Computed values

compound	case	theory	remark	result
conversion of the ring species cyclo[CCHCHCHCH]* to cyclo[CCCHCHCH]* with release of H* onto Al/Ir-terminated IrAl(110)	-	r2SCAN+rVV10//rev-vdW-DF2	the same calculation in rev-vdW-DF2 missed its lab check	activation energy from the adsorbed reactant 0.41 eV
elementary step CH3NH* + * → CH3* + NH* on W(110)	-	optB88-vdW//rev-vdW-DF2	the same calculation in rev-vdW-DF2 missed its lab check	activation energy from the adsorbed reactant 1.31 eV
C5H6(ad) → C5H5(ad) + H(ad) on the (321) facet of Mo	-	r2SCAN+rVV10//rev-vdW-DF2	the same calculation in rev-vdW-DF2 missed its lab check	activation energy from the adsorbed reactant 0.33 eV; TS energy vs. gas-phase reactant -2.62 eV
dissociation of Al(CH3CH(CH3)O)I2* into AlI2* and CH3CH(CH3)O* on Al-terminated γ-TiAl(110)	-	RPBE//rev-vdW-DF2	-	activation energy from the adsorbed reactant 0.78 eV; TS energy vs. gas-phase reactant -0.74 eV
the reaction H2O* → OH* + H* on Si-terminated tetragonal MoSi2(112) precovered with 14.5 O per nm²	1.24 nm² cell	rev-vdW-DF2	this method missed its lab check on clean surfaces' barriers; the surface itself rearranges; the layer has a lower arrangement that the search missed; the barrier may be too high, as the path starts above the reactants' lowest state; the layer rearranges into a higher form than its reference, and a lower one may exist; may include a further rebuilding of the surface	activation energy from the adsorbed reactant 1.54 eV
elementary step CH3OH* → CH3O* + H* on CH2CHCH2-covered Rh(111) with 3.0 preadsorbed CH2CHCH2 per nm²	cell cross-section 1.01 nm^2	rev-vdW-DF2	this method missed its lab check on clean surfaces' barriers	activation energy from the adsorbed reactant 0.64 eV; E_TS − E(separately adsorbed products) 0.81 eV
reaction cyclo[C(CH2CH3)CH(O)CHCHCHCH]* → PhEt* + O* on Ru(10-11)	PhEt: ethylbenzene	optB88-vdW//rev-vdW-DF2	the same calculation in rev-vdW-DF2 missed its lab check	activation energy from the adsorbed reactant 0.38 eV
O-transfer step from adsorbed CH3O to the Cu(111) surface, CH3O* → CH3* + O*	-	rev-vdW-DF2	this method missed its lab check	activation energy from the adsorbed reactant 1.79 eV
reaction Al(CH3CH(CH2)CH3)3* → Al(CH3CH(CH2)CH3)2* + CH3CH(CH2)CH3* on Al/Ni-terminated NiAl(110) precovered with 1.8 (Cp) per nm²	cell cross-section 1.64 nm^2	r2SCAN+rVV10//rev-vdW-DF2	the same calculation in rev-vdW-DF2 missed its lab check on clean surfaces' barriers; an adsorbed state may be short-lived; the saddle has no imaginary mode on a rigid slab; getting through the layer probably has a higher barrier	activation energy from the adsorbed reactant 0.54 eV
the reaction CH3CHC* → CH3CC* + H* on Al/Co-terminated CoAl(110)	-	rev-vdW-DF2	this method missed its lab check	activation energy from the adsorbed reactant 0.75 eV
decomposition of surface-bound Ir(cyclo-CCHCHCHCH)(CH2CHCHCH2) to adsorbed Ir(CH2CHCHCH2) and adsorbed cyclo-CCHCHCHCH on iridium (111)	-	optB88-vdW//rev-vdW-DF2	the same calculation in rev-vdW-DF2 missed its lab check; the saddle has no imaginary mode on a rigid slab	activation energy from the adsorbed reactant 1.05 eV
the reaction MoCl4* → MoCl3* + Cl* on Si-terminated Mo3Si(110)	-	RPBE//rev-vdW-DF2	it probably has a faster way to split	activation energy from the adsorbed reactant 0.19 eV; TS energy vs. gas-phase reactant -1.25 eV
elementary step Al(CH3)3Br* → Al(CH3)2Br* + CH3* on Al3Sc(111) with mixed Al/Sc termination	-	RPBE//rev-vdW-DF2	an adsorbate has partly split; an earlier saddle may be higher	activation energy from the adsorbed reactant 0.33 eV
iodine transfer from adsorbed Al(N(CH3)2)I to the Al-terminated Al3Ta(110) surface leaving adsorbed Al(N(CH3)2)	-	RPBE//rev-vdW-DF2	-	activation energy from the adsorbed reactant 0.65 eV
reaction Mo((CH3)3CNH)((CH3)3CN)(NH)* → Mo((CH3)3CN)(NH)* + (CH3)3CNH* on Mo/N-terminated β-Mo2N(001)	-	RPBE//rev-vdW-DF2	the program warned about an electronic state	activation energy from the adsorbed reactant 0.75 eV
H-transfer step from adsorbed CH2OH to the Co(0001) surface, CH2OH* → HCHO* + H*	-	RPBE//rev-vdW-DF2	-	activation energy from the adsorbed reactant 0.72 eV